Calculated properties

formula & symmetry & functional & remark & result \\
\hline
Y5V2O12 & C2/m & DFT-r2SCAN & - & highest spin magnetic moment among all atomic sites 0.530 μ_B \\
B1 titanium monoxide & - & DFT-PBE & without LO-TO splitting & ω_max(Γ) 389 1/cm \\